Calculated properties

| formula | space group | case | functional | remark | result |
|---|---|---|---|---|---|
| bare Rh(111) | - | surface Rh atom (bonded to H and 9 Rh, and to C of the adsorbate; 0.1 Å above the adsorbate-free surface's top heavy atom; one of 2 alike) beside the adsorbed product of the step Me* → CH2* + H* (earlier: Me is adsorbed alone), coverage 1.01 per nm² | r²SCAN on r²SCAN+rVV10 geometries | the product may have lower forms | Bader charge of Rh (ground state) 0.10 e; Bader charge of Rh (with the core hole, counting its charge) -0.03 e; range of the initial-state Rh 3d5/2 shifts over the like atoms (highest less lowest) 0.08 eV |
| extra Rh atom in borophosphosilicate glass with 3 B and 2 P per 14 Si | - | charge +1, mean over cells | DFT (r2SCAN) | the glass is a bond-switching model | Bader charge of Rh (at the start of migration) 0.77 e; net spin moment (at the start of migration) 2 μB; distance from Rh to its nearest atom (at the start of migration) 2.21 Å; strain energy of the glass (at the start of migration) 0.35 eV |
| NiSi | Pnma | Rh migration by the vacancy mechanism, starting from Rh on Si's site and a vacancy of Si, whose lowest pair has Rh moved to Ni's site, axes b < a < c | DFT (r2SCAN) | - | Bader charge of Rh (at the transition state) -0.38 e; magnetic moment of Rh (at the transition state) 0 μB; relaxation volume (at the transition state) -6.5 Å³; shortest Rh-Ni distance (at the transition state) 2.48 Å; shortest Rh-Si distance (at the transition state) 2.54 Å |
| an extra Rh atom in amorphous AlN | - | charge 0, mean over cells' lowest sites | DFT (r2SCAN) | a learned potential made the glass | Bader charge of Rh -0.68 e; net spin moment 1 μB |